Relaxed structures from a DFT study of an ordered monolayer of the thiol C6H6S (R-SH → RS* + ½ H2, R = phenyl) on bare Ru(0001)

They can include metastable forms, forms that only their symmetry keeps from distorting, and reference structures, such as a clean host or a free molecule. Many lattices were held, and may come from another functional. Learned potentials proposed many of the starting structures, and made any amorphous part.

A slab (12 C, 10 H, 32 Ru and 2 S atoms), relaxed in rev-vdW-DF2 with the first 16 atoms held:
56
Lattice="-10.788 0 0 0 -4.6713 0 0 0 30" pbc="T T F"
Ru -8.091 -3.114 1
Ru -5.394 -3.114 1
Ru -2.697 -3.114 1
Ru 0 -3.114 1
Ru -9.44 -0.779 1
Ru -6.742 -0.779 1
Ru -4.045 -0.779 1
Ru -1.348 -0.779 1
Ru -9.44 -3.893 3.126
Ru -6.742 -3.893 3.126
Ru -4.045 -3.893 3.126
Ru -1.348 -3.893 3.126
Ru -8.091 -1.557 3.126
Ru -5.394 -1.557 3.126
Ru -2.697 -1.557 3.126
Ru 0 -1.557 3.126
Ru -9.435 -0.781 5.249
Ru -6.739 -0.786 5.248
Ru -10.779 -3.126 5.257
Ru -8.095 -3.132 5.252
Ru -5.388 -3.122 5.283
Ru -2.709 -3.125 5.271
Ru -4.044 -0.776 5.267
Ru -1.346 -0.78 5.261
Ru -8.124 -1.558 7.312
Ru -2.693 -1.554 7.341
Ru -0.01 -1.582 7.336
Ru -5.403 -1.549 7.311
Ru -9.416 -3.942 7.371
Ru -6.743 -3.886 7.362
Ru -4.05 -3.894 7.366
Ru -1.332 -3.9 7.352
S -1.334 -2.322 9.112
H -5.687 -1.328 9.186
C -5.663 -0.176 9.214
S -8.506 -0.378 9.297
C -6.921 -4.233 9.615
H -3.523 -0.201 9.631
C -4.443 -4.291 9.758
C -6.899 -3.163 10.545
H -10.102 -3.567 10.74
C -4.478 -3.239 10.675
C -0.839 -2.041 10.815
H -7.85 -2.726 10.859
H -3.544 -2.868 11.106
C -5.706 -2.693 11.084
H -2.303 -0.482 11.167
C -10.585 -2.802 11.353
C -1.497 -1.081 11.593
H -5.728 -1.884 11.82
C -10.185 -2.579 12.671
C -1.097 -0.878 12.915
H -9.37 -3.176 13.09
C -0.044 -1.62 13.456
H -1.602 -0.119 13.517
H -10.519 -1.453 14.488
